First-principles data

1. HfSiO4 [I41/amd], interstitial C: r2SCAN (remark: the spin is unsure; a lower state may be missing) unpaired electron number in the q = +4 state 0.0, unpaired electron number in the q = +2 state 0.0, unpaired electron number in the q = 0 state 0.0, unpaired electron number in the q = -1 state 1, unpaired electron number in the q = -2 state 0.0, μ_C in the PAW sphere at defect charge state q = -1 0.31 μB
2. gaseous SiCl(OH), name: chloro(hydroxo)silicon: ωB97M-V//ωB97X-D3(BJ) ground state multiplicity M 1
3. bare Pt(111) surface, reaction MoCl5 → MoCl4* + Cl* at a full inhibitor layer of ethanol (bound by EtOH → C2H5O* + ½ H2; 4.2 per nm²), less one molecule per cell,, cell footprint 1.67 nm², gas pressure set to 10 Pa: transition-state theory on optB88-vdW//r2SCAN+rVV10 (remark: not checked against measurements; from a constrained structure, not a true saddle; the inhibitors move aside, over an unknown barrier; with estimated vibrations) k<sub>B</sub> T² d ln k/dT for the reaction from the adsorbed state at 400 °C 0.54 eV, decadic logarithm of the rate coefficient in s⁻¹ for reaction out of the adsorbed state at 400 °C 9.1, log10 of the rate constant of the reverse reaction in s⁻¹ at 400 °C 9.3, log10 of forward reaction events per site per second at 400 °C, disregarding the reverse reaction 4.1
4. CCCH<sub>2</sub>CH<sub>2</sub>CCCH<sub>2</sub>CH ring adsorbed on Rh(211): optB88-vdW//rev-vdW-DF2 (remark: the same calculation in rev-vdW-DF2 missed its lab check) energy of formation from CH<sub>4</sub>(g) and H<sub>2</sub>(g) 7.26 eV
5. decomposition of adsorbed CH<sub>3</sub>C(CH<sub>2</sub>)(CH<sub>3</sub>)N to adsorbed CH<sub>3</sub>C(CH<sub>3</sub>)N and adsorbed CH<sub>2</sub> on the Mo(111) surface: harmonic transition-state theory on RPBE//rev-vdW-DF2 log10 of the forward rate constant in s⁻¹ at 200 °C 7.4, log10 of the forward rate constant in s⁻¹ at 300 °C 8.5, log10 of the forward rate constant in s⁻¹ at 400 °C 9.2, base-10 logarithm of the per-site reverse rate constant in s⁻¹ at 300 °C and unit coverages 4.5
6. α-cristobalite SiO<sub>2</sub>(101) at a coverage of 4.9 NH<sub>2</sub> nm⁻², band of the symmetric N-H stretch of NH2 bonded to Si (4 modes per cell) at the reacting site after the step N-H* + HfCl4 → N-HfCl3* + HCl, lateral cell size 1.6 nm²: HSE06-D3(BJ) (remark: such values missed their lab check in r2SCAN+rVV10; one of several forms of this termination; the product may have lower forms) intensity-weighted ⟨ν̃_harm⟩ 3520 cm^-1
7. gas-phase dissociative ionization e⁻ + HfCl2(OMe) → HfCl(OMe) + Cl⁺ + 2 e⁻: PBE0-D3(BJ)//ωB97X-D3(BJ) (remark: not checked against measurements; the spin-orbit correction may lower a closed shell slightly too much) minimum energy thermochemically required for the reaction at 0 K 18.25 eV
8. free pair of neutral lanthanum and thallium atoms, positive sign corresponds to δ+ on Tl, lowest electronic state obtained: scalar-relativistic r2SCAN μ(R = 1.5 Å) -7.03 D, μ(R = 1.6 Å) -7.36 D, μ(R = 1.8 Å) -7.45 D, μ(R = 2 Å) -7.19 D, μ(R = 2.2 Å) -6.90 D, μ(R = 2.4 Å) -2.16 D
9. α-Al<sub>2</sub>O<sub>3</sub>(0001), hydroxylated, 15.3 bridging OH groups/nm², reaction O-SiMe3* + TiCl4 → O-TiCl3* + SiMe3Cl (inhibitor's displacement; following O-H* + SiMe3(NMe2) → O-SiMe3* + HNMe2; the grafted Si is bonded to one O of the surface), 1.37 nm² slab cell: r2SCAN+rVV10 zero-point vibrational energy (ZPVE) correction to the adsorption energy of the reactant before it reacts 0.01 eV
10. a-HfO<sub>2</sub> (6.7 OH/nm²), reaction O-H* + MoCl5 → O-MoCl4* + HCl at a full inhibitor layer of aniline (bound by aniline + OH* → C6H6N* + H2O; 4.2 per nm²), cell footprint 1.19 nm², gas pressure set to 10 Pa: transition-state theory on rev-vdW-DF2//r2SCAN+rVV10 (remark: not checked against measurements; one patch of a glass that a learned potential made; the adsorbed precursor is ionized, so this holds only at about one per cell; with estimated vibrations) decadic logarithm of the rate coefficient in s⁻¹ for reaction out of the adsorbed state at 400 °C -10.2
11. InP(001) 2×2 surface under H coverage, neutral Si atom on In's site, one hydrogen atom per dimer, 1.39 nm² surface cell: rev-vdW-DF2//r2SCAN+rVV10 (remark: r2SCAN+rVV10 missed its lab check) segregation energy from the tenth atomic layer to the second atomic layer (negative if favourable) -0.24 eV, segregation energy from the tenth atomic layer to the fourth atomic layer (negative if favourable) -0.50 eV, segregation energy from the tenth atomic layer to the sixth atomic layer (negative if favourable) -0.13 eV, segregation energy from the tenth atomic layer to the eighth atomic layer (negative if favourable) -0.10 eV
12. MoOBr<sub>3</sub> on Si-terminated hexagonal MoSi<sub>2</sub>(10-11): rev-vdW-DF2 (remark: the surface itself rearranges; some starts fell apart, so it may be short-lived) ΔE<sub>ZPE</sub> upon adsorption 0.02 eV, total net Bader charge summed over the adsorbate atoms -1.97 e, adsorbate-induced work function change, one adsorbate per 1.07 nm² -0.08 eV, maximum harmonic vibrational wavenumber of the adsorbate 600 cm^-1
13. ZnO, substitutional N on the O site (NO), charge 0, spin 1/2, about Cs symmetry, nucleus: Zn with 3 O at 1.96 to 1.98 Å and 1 N at 2.01 Å, 2.01 Å from the atom with the most spin: r2SCAN on HSE06 geometries (remark: its structure isn't quite that of the measured centre; the isotropic part lacks core polarization) a<sub>iso</sub>(⁶⁷Zn) -10.5 MHz, b(⁶⁷Zn) (hyperfine convention A∥ = a + 2b) 6.53 MHz
14. adsorbed SiCl<sub>3</sub>CH<sub>3</sub> on Ni(111): RPBE//rev-vdW-DF2 (remark: the same calculation in rev-vdW-DF2 missed its lab check) adsorption energy (negative values indicate binding) 0.37 eV, E<sub>f</sub> (vs. CH<sub>4</sub>(g), SiH<sub>4</sub>(g), HCl(g), H<sub>2</sub>(g)) -1.59 eV
15. InGaZnO4 [P2/m], vacancy of In, Ga and Zn ordered in rows, charge -3, on the In site with 6 O at 2.15 to 2.21 Å, atom: Zn with 5 O at 1.88 to 2.39 Å, 3.5 Å from the defect: r2SCAN ground-state Bader charge of Zn 1.32 e, Bader charge difference Δq of Zn (defective minus pristine crystal) -0.01 e
16. bare MgO(100), etch step CHF3(g) → CHF2 (on 1 Mg and 1 O) + F (on 1 Mg) (CHF3 breaking its C-F bond), 1.41 nm² cell: rev-vdW-DF2//r2SCAN+rVV10 (remark: not checked against measurements) activation energy from the adsorbed state 2.32 eV, barrier height relative to the separated reactants 2.07 eV, reverse barrier 2.18 eV, overall activation energy (maximum energy increase from any state to any subsequent state) 2.32 eV